First-principles data

When Al4AsPSb2 [P1] is calculated with PW91 (remark: doubtful: it includes the strain energy of another functional's geometry), the relative energy vs. the Pm ordering with 46% heteroatomic pairs is 5.007 meV/atom.

We ran SevenNet-0 (machine-learned potential) on Cd4S2TeSe [Pmm2] (Pm order with 62% unlike pairs) and found that its relative energy vs. the Pm ordering with 46% heteroatomic pairs is 1.665 meV/atom.